formula; system; method; remark; reverse reaction barrier [eV]
Ge dangling bond back-bonded to three Ge atoms near the HfO2/Ge(001) interface; 0.7 Å into the Ge from interface 2, the lower (001) face of Ge against HfO2, total charge 0, reaction: Ge• + H2 → Ge-H + H; HISS; "one path at one site in one model; the released atom ends up bonded, not free; an end point may not be fully relaxed; may include a change elsewhere in the stack; more than one step, with one saddle converged; not checked against measurements"; 0.65